Computed values

trigonal MoS$_3$TeZr (space group P3m1, no. 156) was studied in rVV10 (remark: doubtful: two programs disagree under rVV10), where its magnetic moment per atom equals 0.11 μB/atom.
Ni2Bi (space group Fd-3m) was studied in optB88-vdW, where its magnetic moment per atom equals 0.25 μB/atom.
Within PBEsol+U, tetragonal Gd$_3$HfO (space group P$\bar{4}$m2, no. 115) is found to have a magnetic moment per atom of 0.00 μB/atom.
Within hybrid DFT (HSE06), cubic AgCaEuMg (space group F$\bar{4}$3m, no. 216) (remark: not the ground state) is found to have a magnetic moment per atom of 1.97 μB/atom.
MnAl (space group P4/mmm) was studied in DFT (LDA), where its magnetic moment per atom equals 0.88 μB/atom.
Within SCAN+rVV10, orthorhombic CaCoOS (space group Cmc2$_1$, no. 36) is found to have a magnetic moment per atom of 0.00 μB/atom.
Within HSEsol, NiAs-type CrS (space group P6$_3$/mmc, no. 194) (in the unit cell of NbS) is found to have a magnetic moment per atom of 1.99 μB/atom.
Within DFT (LDA), VS2 (space group P63/mmc) (on the lattice of NbS2) is found to have a magnetic moment per atom of 0.13 μB/atom.
trigonal CoIn$_2$Pd$_2$ (space group P3m1, no. 156) was studied in DFT (r2SCAN), where its magnetic moment per atom equals 0.40 μB/atom.
Within DFT (LDA), cubic Ge$_3$InNi$_4$ (space group Im$\bar{3}$m, no. 229) (in the unit cell of Ni$_4$AlGe$_3$) is found to have a magnetic moment per atom of 0.00 μB/atom.
tetragonal Co$_3$CuNi$_2$ (space group P4/mmm, no. 123) (in the unit cell of PtNi$_2$Co$_3$) was studied in vdW-DF-cx, where its magnetic moment per atom equals 1.08 μB/atom.
tetragonal Al$_4$Ge$_3$Mn$_4$Si (space group I4mm, no. 107) was studied in DFT-PBEsol, where its magnetic moment per atom equals 0.55 μB/atom.
Within hybrid DFT (HSE06), ilmenite CoO$_3$Ti is found to have a magnetic moment per atom of 0.60 μB/atom.
Within DD-PBE0, rhombohedral NiO (space group R$\bar{3}$m, no. 166) (uniaxial [11$\bar{2}$0] strain of -2.25%, laterally clamped) is found to have a magnetic moment per atom of 0.00 μB/atom.
Within HSE12s, L12 MnNi$_3$ (+0.8% equibiaxial strain in (001)) (remark: doubtful: the cell isn't fully relaxed) is found to have a magnetic moment per atom of 1.66 μB/atom. Experimentally, unstrained Ni0.75Mn0.25 (Pm-3m) has a saturation moment per atom of 1.02 μB (atomically ordered).
CrCo2Al (space group Fm-3m) was studied in hybrid DFT (HSE06), where its magnetic moment per atom equals 0.75 μB/atom. Experimentally, CrCo2Al (Fm-3m) has a saturation moment per atom of 0.388 μB (ground state).
Within mBEEF, tetragonal FePd$_5$Pt$_2$ (space group I4/mmm, no. 139) is found to have a magnetic moment per atom of 0.74 μB/atom.
Within LDA (VWN), hexagonal MoRe$_2$S$_4$Se$_2$ (space group P$\bar{6}$m2, no. 187) is found to have a magnetic moment per atom of 0.00 μB/atom.
Within DFT (r2SCAN), cubic Er$_3$InO (space group Pm$\bar{3}$m, no. 221) is found to have a magnetic moment per atom of 1.58 μB/atom.
Within rev-vdW-DF2, monoclinic Pt$_2$Se$_4$Te$_2$V (space group C2/m, no. 12) is found to have a magnetic moment per atom of 0.17 μB/atom.
Within DFT (r2SCAN), tetragonal CoNi$_2$Y$_3$ (space group P4/mmm, no. 123) is found to have a magnetic moment per atom of 0.19 μB/atom.
Within hybrid DFT (HSE06), rhombohedral CaCuF$_6$ (space group R$\bar{3}$, no. 148) (+1.6% equibiaxial strain in (0001)) is found to have a magnetic moment per atom of 0.12 μB/atom.
Within WC, VZn3 (space group P63/mmc) is found to have a magnetic moment per atom of 0.21 μB/atom.
Within OFR2, tetragonal Ag$_2$Mn (space group P4/nmm, no. 129) (remark: not the ground state) is found to have a magnetic moment per atom of 1.18 μB/atom.
Cs2Pd2CoS4 (space group Fmmm) was studied in r2SCAN0, where its magnetic moment per atom equals 0.11 μB/atom.
Within HISS, cubic CoIn (space group Pm$\bar{3}$m, no. 221) is found to have a magnetic moment per atom of 0.96 μB/atom.
orthorhombic N$_4$TiVZr$_2$ (space group Cmmm, no. 65) was studied in mTASK (remark: doubtful), where its magnetic moment per atom equals 0.19 μB/atom.
Within AM05, α-Co (space group P6$_3$/mmc, no. 194) (strained +4.5% in shear between [1$\bar{1}$00] and [0001]) is found to have a magnetic moment per atom of 1.61 μB/atom. Measurements on unstrained Co (hexagonal, P63/mmc) find a saturation moment per atom of 1.715 μB (near 0 K).
tetragonal CoPt$_5$ (space group P4/mmm, no. 123) was studied in hybrid DFT (HSE06), where its magnetic moment per atom equals 0.71 μB/atom.
Within OFR2, trigonal Ba$_3$Bi$_2$FeO$_9$ (space group P$\bar{3}$m1, no. 164) (at a pressure of 3 GPa) is found to have a magnetic moment per atom of 0.28 μB/atom.
tetragonal CuInNi$_2$ (space group P4/mmm, no. 123) (in the unit cell of Pd$_2$CuIn) was studied in DFT-PBEsol, where its magnetic moment per atom equals 0.00 μB/atom.
Within LAK, trigonal CN$_5$Ta$_4$Ti$_2$ (space group P3m1, no. 156) is found to have a magnetic moment per atom of 0.16 μB/atom.